We ran r2SCAN meta-GGA on the Cu-decorated Σ9 (221)[1-10] symmetric tilt grain boundary in bcc Mo (solute coverage 1.12 atoms/nm²) (remark: this method missed its lab check) and found that its min. E_seg, E(most stable segregation site) − E(most stable site in bulk Mo) is -1.52 eV.
When interphase-boundary diffusion of W along coincidence-matched Mo(110)/Ti-terminated TiN(111) (surface cell ratio 14:13, misorientation 0.8°, ε1 = 0.2% and ε2 = -2.7% in TiN) is calculated with DFT (PBEsol) (remark: the same calculation in r2SCAN missed its lab check; an idealized interface), the segregation energy from the energetically most favorable site in bulk molybdenum (negative if exothermic) is 0.01 eV.